First-principles data

vdW-DF-C09 predicts that ScHgRbF6 [P312] (uniaxial strain ε = -1.2% along [11-20]) has a ΔE vs. the undeformed cell of 0.190 meV/atom and a uniaxial stress (+ tensile, − compressive) of -0.292 GPa. GGA-PBEsol gives GeSi5 [Imm2] (remark: without LO-TO splitting) an ω_max(Γ) of 499 cm^-1. DFT-LDA gives ScSn3C3N [Pm] a directional harmonic mean hole mass ⟨1/mh*⟩⁻¹ of 0.395 m_0. GGA-PBEsol predicts that Mo4GeC2Sb [P-6m2] has an atomic volume of 14 Å³/atom. TM predicts that PdIrSc2 [Cmmm] has an atomic volume of 17 Å³/atom. HISS predicts that Ta2HfO4 [I4_1/amd] has a calculated band-gap energy of 0.0 eV. PET-MAD-S 1.6+D3(BJ) (machine-learned potential) predicts that PF5 [P63/mmc] (at 1.5 GPa) (remark: without LO-TO splitting) has an ω_max(Γ) of 1002 cm^-1. HSE gives PdLaSi [P-6m2] a DOS within ~0.2 eV of EF of 0.537 states/eV per atom and an average Fermi velocity of 5.221 10⁵ m/s.